Computed values

PET-OMAD-S (machine-learned potential) predicts that cubic ordered Hf0.75Ti0.25O2 (P-43m) has a G_Hill of 49.10 GPa, an isotropic Young's modulus in the Voigt–Reuss–Hill (VRH) scheme of 137.6 GPa, an elastic stiffness constant C11 of 385.0 GPa, an elastic stiffness constant C12 of 154.6 GPa, an elastic stiffness constant C44 of 25.38 GPa and a νH of 0.401.

HSE predicts that cubic ordered CoSn0.25Ge1.75 (P-43m) has an average volume per atom of 15.0 Å³ per atom.

HSE predicts that Cs4TeHI (I4mm) has a lattice parameter along the a axis of 5.800 angstrom, a c-axis length of 20.19 angstrom, a crystal density of 3.849 g/cm3, a mean nearest-neighbour distance of 3.366 angstrom and a mean nearest-neighbour distance of Cs of 3.234 angstrom.

HSE gives tetragonal AgGa4Ru2 (I4/mmm) an average volume per atom of 15.6 Å³ per atom.

HSE gives layered lithium niobite (biaxial ε∥ = -1%, (10-10) plane) a computed bandgap energy of 2.35 eV.

r²SCAN+SOC gives trigonal AlIn5N6 (P3m1) a formation enthalpy of -0.28 eV/atom.

PBEsol+DMFT predicts that tetragonal B2N2NiY2Zn (P-4m2) has a maximum dynamically screened moment of a d shell in the paramagnetic state of 0.061 μB, a highest instantaneous on-site magnetic moment of the d electrons of 1.018 μB and a m*/m_band of 1.095.

r²SCAN+D3(BJ) predicts that LiSO3F (C2/m) (-0.75% biaxial strain in the (001) plane) has a longest center-to-vertex distance in the F coordination polyhedron of 1.570 angstrom and an ε⊥ (normal to the (001) plane) of 0.436 %.